Calculated properties

Task: estimate the ωB97M-V/SMD//B3LYP-D4 result for the second intermediate in the aqueous cleavage of the Ge-O bond of GeF3-OSiH3 (a cluster model of SiGe's oxide) by HCl (3 further explicit waters, etchant at 1 mol/L, its parts already together, associative path; at this point: adduct).
Answer: Wiberg bond order (WBO) of the germanium–oxygen bond to the leaving group 0.53, central Ge atomic charge (IAO) 1.68 e, partial charge on the leaving oxygen from intrinsic atomic orbital analysis -0.93 e and Wiberg bond index of the newly formed Ge–Cl bond 0.71

Q: What does r²SCAN+rVV10 give for a Cl atom (bonded to Ti) of intact adsorbed TiCl4 on clean a-InGaZnO4 slab (coverage 0.86 per nm²) (remark: one small patch, and a learned potential made the glass)?
A: The length of the Cl–Ti bond is 2.20 Å and the vertical position with respect to the top non-H surface atom prior to adsorption is 2.5 Å.

Task: estimate the PBE0-D3(BJ)//ωB97X-D3(BJ) result for the gas-phase dissociation LuMe → Lu + CH3 (remark: not checked against measurements; an atom's spin-orbit lowering may be too small).
Answer: 0 K bond dissociation energy 3.10 eV

Task: estimate the r²SCAN+rVV10 result for a freestanding (111)-oriented ZrO2 thin film 5 cation layers thick, cut from the ferroelectric orthorhombic Pca2_1 phase (polar axis c, with 3 HCl taken up on each face per 46 Å² cell) (remark: not checked against measurements; it may have no barrier to the lower form; only metastable).
Answer: (d_1,2 − d_bulk)/d_bulk for cation planes numbered from the +P face -0.2 %, (d_2,3 − d_bulk)/d_bulk for cation planes numbered from the +P face 0.9 %, (d_3,4 − d_bulk)/d_bulk for cation planes numbered from the +P face 0.8 % and (d_4,5 − d_bulk)/d_bulk for cation planes numbered from the +P face 2.4 %

Q: What does CCSD(T)//ωB97X-D3(BJ) give for the unimolecular gas-phase decomposition of SiH3(NiPr2) to SiH3 + NiPr2 (remark: not checked against measurements)?
A: The 0 K bond dissociation energy is 3.76 eV.

Task: estimate the r²SCAN + Boltzmann transport result for orthorhombic MoPt (Pmma) (remark: this method missed its lab check).
Answer: ρ_a(295 K), phonon-limited 15.7 μΩ·cm, phonon-limited electrical resistivity along b at 295 K 13.8 μΩ·cm, ρ_ph along the c axis at 295 K 32.2 μΩ·cm and ρ_ph,avg at 295 K (average over directions) 18.0 μΩ·cm

Task: estimate the r²SCAN + Boltzmann transport with electron-phonon scattering result for orthorhombic Mo2NiB2 (axes a < b < c) (remark: this method missed its lab check on Hall coefficients for a constant mean free path; may not be converged).
Answer: weak-field ordinary Hall coefficient at 295 K with the magnetic field along the a axis 8.10 ×10⁻¹⁰ m³/C, ordinary Hall coefficient for B ∥ b and ω_cτ ≪ 1 at 295 K (R_H < 0 for electrons) -4.69 ×10⁻¹⁰ m³/C, ordinary weak-field Hall coefficient at 295 K with the field along the c axis (negative for electron-like carriers) 4.96 ×10⁻¹⁰ m³/C, ordinary Hall coefficient R_0 in the weak-field limit at 295 K, averaged over directions (negative for electron-like carriers) 2.79 ×10⁻¹⁰ m³/C and phonon-limited μ_H at 295 K (from directional averages) 12 cm²/Vs

Task: estimate the HSE06 hybrid DFT result for amorphous Ga2O3 with one O atom replaced by N (at an O site originally bonded to Ga at 1.83 Å, Ga at 1.90 Å, Ga at 1.93 Å) (remark: a learned potential made the glass; not checked against measurements, and a related check on crystals missed; a single hole may be bound too weakly; one site in one model).
Answer: (+/0) thermodynamic transition level below the conduction band edge 1.71 eV, (0/−) thermodynamic transition level below the conduction band edge 1.38 eV, (+/0) thermodynamic transition level above the valence band edge 1.73 eV and (0/−) thermodynamic transition level above the valence band edge 2.06 eV

Q: What does transition-state theory on optB88-vdW//r²SCAN+rVV10 give for the reaction N-H* + HfCp(NMe2)3 → N-Hf(C5H5)(NMe2)2* + HNMe2 (HfCp(NMe2)3 = (cyclopentadienyl)tris(dimethylamido)hafnium) on NH2/OH/NH-terminated amorphous Si2N2O (1.7, 3.4 and 3.4 groups/nm², respectively) (1.18 nm² cell, gas at 10 Pa) (remark: r2SCAN+rVV10 missed its lab check on sticking probabilities; a lower path may exist; its edge-sharing tetrahedra may be unusually reactive; one patch of a glass that a learned potential made; the slab has a lower form; with estimated vibrations)?
A: The log10 k_fwd (k_fwd in s⁻¹, adsorbed reactant) at 250 °C is 7.1.

Task: estimate the RPBE result for O solute at a Σ17 [001](410) symmetric tilt GB in fcc Cu (one solute atom per 0.79 nm²) (remark: only its sign in r2SCAN was checked against measurements).
Answer: change in ideal work of separation per segregant atom, Rice-Wang thermodynamic model, segregant remaining at its as-fractured site (negative if embrittling) -0.92 eV

Task: estimate the HSE06-D3//r²SCAN+rVV10 result for NH2 adsorbed at the fluorinated (0001) face of α-Al2O3, 15.3 bridging F per square nanometre (coverage 0.73 per nm², intact) (remark: not checked against measurements).
Answer: adsorption energy (negative if bound) -0.13 eV

Q: What does RPBE//r²SCAN+rVV10 give for the etch step *AgBr + *Br → AgBr2(g) (the Ag is an adatom, and takes Br from the terrace) on (111) surface of silver carrying 0.9 Br per nm² on the terrace (1.15 nm² cell) (remark: not checked against measurements; the open-shell product is less sure)?
A: The ΔE_rxn including desorption of the products is 1.80 eV, the desorption energy of the product molecule is 1.78 eV and the negative of the adsorption energy of the gaseous product in its most stable adsorbed form found is 1.98 eV.